First-principles data

| Formula | Method | Remark | Single-path rate of place exchange between adatom and surface atom at 250 °C [s⁻¹] | Single-path rate of place exchange between adatom and surface atom at 400 °C [s⁻¹] |
|---|---|---|---|---|
| W monomer on Cu(110) | transition-state theory on PBEsol with r²SCAN+rVV10's prefactor | the same calculation in r2SCAN+rVV10 missed its lab check on barriers; the adatom is metastable, as it's lower once it enters or rearranges the surface; functionals disagree on its spin; the prefactor is assumed, and may be tenfold off; only a scale, as the barrier is under 3 kT | 3.1e+11 | 5.2e+11 |